Computed values

Calculations on the gas-phase dissociative ionization e⁻ + CrOCl4 → CrCl4 + O⁺ + 2 e⁻ with ωB97M-V//ωB97X-D3(BJ) (remark: not checked against measurements; spin-contaminated) yield a thermochemical threshold at 0 K of 15.61 eV.
Calculations on S atom elimination from ReS₃ upon gas-phase electron capture to leave the ReS₂⁻ anion with B2GP-PLYP-D3(BJ)//ωB97X-D3(BJ) (remark: not checked against measurements; spin-contaminated) yield a thermochemical threshold at 0 K of 2.68 eV.
Calculations on the gas-phase dissociative electron attachment e⁻ + AlMe(nPr) → Al(nPr) + CH3⁻ with PBE0-D3(BJ)//ωB97X-D3(BJ) (remark: not checked against measurements) yield a thermochemical threshold at 0 K of 2.09 eV.
Calculations on the gas-phase dissociative ionization e⁻ + W(O)H2 → W(O)H⁺ + H + 2 e⁻ with ωB97M-V//ωB97X-D3(BJ) (remark: not checked against measurements) yield a thermochemical threshold at 0 K of 11.28 eV.
Calculations on the gas-phase dissociative electron attachment e⁻ + MoCl2(NMe2) → MoCl(NMe2)⁻ + Cl with B2GP-PLYP-D3(BJ)//ωB97X-D3(BJ) (remark: not checked against measurements; a ground state's spin is unsure) yield a thermochemical threshold at 0 K of 3.37 eV.
Calculations on Cl atom elimination from SnCl₂ upon gas-phase electron capture to leave the SnCl⁻ anion with PBE0-D3(BJ)//ωB97X-D3(BJ) (remark: not checked against measurements) yield a thermochemical threshold at 0 K of 2.54 eV.
Calculations on the gas-phase ion-pair formation e⁻ + SeH(vinyl) → Se(vinyl)⁺ (rearranged) + H⁻ + e⁻ with ωB97M-V//ωB97X-D3(BJ) (remark: not checked against measurements; a ground state's spin is unsure) yield a thermochemical threshold at 0 K of 10.84 eV.
With B2GP-PLYP-D3(BJ)//ωB97X-D3(BJ), we obtain for the gas-phase dissociative electron attachment e⁻ + CuH(acac) → Cu(acac) + H⁻ (acac: acetylacetonato) (remark: not checked against measurements) a thermochemical threshold at 0 K of 0.68 eV.
With B2GP-PLYP-D3(BJ)//ωB97X-D3(BJ), we obtain for the gas-phase dissociative ionization e⁻ + nHexNH2 → CH3CH2CH2CH2CH2 + CH2NH2⁺ + 2 e⁻ (parent molecule: hexylamine) (remark: this method's mean absolute error is over its lab check's limit) a thermochemical threshold at 0 K of 9.61 eV.
With B2GP-PLYP-D3(BJ)//ωB97X-D3(BJ), we obtain for the dissociation of gas-phase CH₂FCHF₂ on electron capture into neutral F and a loose fragment complex of overall formula CHF₂CH₂⁻ (parent molecule: 1,1,2-trifluoroethane) (remark: not checked against measurements) a thermochemical threshold at 0 K of 2.74 eV.
With ωB97M-V//ωB97X-D3(BJ), we obtain for the gas-phase dissociative electron attachment e⁻ + Bi(SH)2 → Bi(SH)⁻ + SH (remark: not checked against measurements) a thermochemical threshold at 0 K of 0.52 eV.
Calculations on the gas-phase dissociative electron attachment e⁻ + iBu → CH3CH(CH)CH3⁻ + H (parent molecule: isobutyl radical) with ωB97M-V//ωB97X-D3(BJ) (remark: not checked against measurements) yield a thermochemical threshold at 0 K of 3.98 eV.
Calculations on the gas-phase dissociative electron attachment e⁻ + AlMe2(OCH2CF3) → AlMe2 + OCH2CF3⁻ with r2SCAN-D4//ωB97X-D3(BJ) (remark: not checked against measurements) yield a thermochemical threshold at 0 K of 2.56 eV.
With r2SCAN-D4//ωB97X-D3(BJ), we obtain for the gas-phase ion-pair formation e⁻ + GeMe3(NH2) → GeMe2(NH2)⁺ + CH3⁻ + e⁻ (remark: not checked against measurements) a thermochemical threshold at 0 K of 9.20 eV.
With PBE0-D3(BJ)//ωB97X-D3(BJ), we obtain for the gas-phase dissociative electron attachment e⁻ + SiHEt → SiH⁻ + C2H5 (remark: not checked against measurements) a thermochemical threshold at 0 K of 1.53 eV.
With r2SCAN-D4//ωB97X-D3(BJ), we obtain for the gas-phase dissociative electron attachment e⁻ + SiH2Ph → SiHPh + H⁻ (remark: not checked against measurements) a thermochemical threshold at 0 K of 2.37 eV.
Calculations on the gas-phase ion-pair formation e⁻ + SiH2FBr → SiH2Br⁺ + F⁻ + e⁻ with B2GP-PLYP-D3(BJ)//ωB97X-D3(BJ) (remark: not checked against measurements) yield a thermochemical threshold at 0 K of 10.84 eV.
Calculations on the gas-phase dissociative ionization e⁻ + AsOBr2 → AsOBr⁺ + Br + 2 e⁻ with ωB97M-V//ωB97X-D3(BJ) (remark: not checked against measurements) yield a thermochemical threshold at 0 K of 11.13 eV.
Calculations on O atom elimination from SiOClBr upon gas-phase electron capture to leave the SiClBr⁻ anion with ωB97M-V//ωB97X-D3(BJ) (remark: not checked against measurements) yield a thermochemical threshold at 0 K of 4.13 eV.
With PBE0-D3(BJ)//ωB97X-D3(BJ), we obtain for the gas-phase dissociative ionization e⁻ + BMe2(NEtMe) → BMe(NEtMe)⁺ + CH3 + 2 e⁻ (remark: not checked against measurements) a thermochemical threshold at 0 K of 9.80 eV.
With B2GP-PLYP-D3(BJ)//ωB97X-D3(BJ), we obtain for the electron-induced heterolytic cleavage IrH₂Cl₂ → IrH₂Cl⁺ + Cl⁻ in the gas phase (remark: not checked against measurements) a thermochemical threshold at 0 K of 8.96 eV.
With ωB97M-V//ωB97X-D3(BJ), we obtain for the gas-phase dissociative electron attachment e⁻ + GeMe4 → GeMe3⁻ + CH3 (remark: not checked against measurements) a thermochemical threshold at 0 K of 2.22 eV.
Calculations on the gas-phase dissociative electron attachment e⁻ + Ti(OtBu) → Ti⁻ + OtBu with B2GP-PLYP-D3(BJ)//ωB97X-D3(BJ) (remark: not checked against measurements; a ground state's spin is unsure; spin-contaminated) yield a thermochemical threshold at 0 K of 4.09 eV.
Calculations on the gas-phase DEA channel Ir(SiH₃)(CO) + e⁻ → Ir(SiH₃)⁻ + CO with CCSD(T)//ωB97X-D3(BJ) (remark: not checked against measurements) yield a thermochemical threshold at 0 K of 0.47 eV.
With r2SCAN-D4//ωB97X-D3(BJ), we obtain for the loss of Cl⁻ from ZnCl(O₂CH) on gas-phase electron attachment to leave neutral Zn(O₂CH) (remark: not checked against measurements) a thermochemical threshold at 0 K of 0.78 eV.
With ωB97M-V//ωB97X-D3(BJ), we obtain for F⁺ fragment ion production via e⁻ + CF₃CHFCHF₂ → CF₃CHFCHF + F⁺ + 2e⁻ in the gas phase (parent molecule: 1,1,1,2,3,3-hexafluoropropane) a thermochemical threshold at 0 K of 22.42 eV.
Calculations on electron-induced heterolysis of gas-phase Te(SiH₃) into the Te anion and the SiH₃ cation with CCSD(T)//ωB97X-D3(BJ) (remark: not checked against measurements) yield a thermochemical threshold at 0 K of 8.80 eV.
With ωB97M-V//ωB97X-D3(BJ), we obtain for the gas-phase dissociative ionization e⁻ + AlMe2(PH3) → AlMe2⁺ + PH3 + 2 e⁻ (remark: not checked against measurements) a thermochemical threshold at 0 K of 6.32 eV.
Calculations on the reaction SiH₂(AsH₃)(g) + e⁻ → SiH(AsH₃)⁺(g) + H(g) + 2e⁻ with r2SCAN-D4//ωB97X-D3(BJ) (remark: not checked against measurements) yield a thermochemical threshold at 0 K of 10.19 eV.
With PBE0-D3(BJ)//ωB97X-D3(BJ), we obtain for the gas-phase dissociative ionization e⁻ + AsH(NMe2) → As(NMe2) + H⁺ + 2 e⁻ (remark: not checked against measurements; a ground state's spin is unsure) a thermochemical threshold at 0 K of 16.49 eV.
With ωB97M-V//ωB97X-D3(BJ), we obtain for the gas-phase dissociative electron attachment e⁻ + HfBr(NMe2)2 → HfBr(NMe2) + NMe2⁻ (remark: not checked against measurements; the spin-orbit correction may lower a closed shell slightly too much) a thermochemical threshold at 0 K of 3.36 eV.
With ωB97M-V//ωB97X-D3(BJ), we obtain for the gas-phase dissociative electron attachment e⁻ + RhF6 → RhF5 + F⁻ (remark: not checked against measurements; far from the other functionals) a thermochemical threshold at 0 K of -1.74 eV.